hcp Li; GGA-PBE; (ρλ)_c 9.506 10⁻¹⁶ Ω m²
tetragonal NiRu (P4/mmm, tetragonal); GGA-PBEsol; (ρλ)_c 4.595 10⁻¹⁶ Ω m²; mixing energy relative to Ni and Ru in the Fm-3m structure 104.4 meV/atom
α-Ti; GGA-PBE; (ρλ)_c 10.07 10⁻¹⁶ Ω m²
tetragonal TcNi (P4/mmm, tetragonal); GGA-PBEsol; (ρλ)_c 4.875 10⁻¹⁶ Ω m²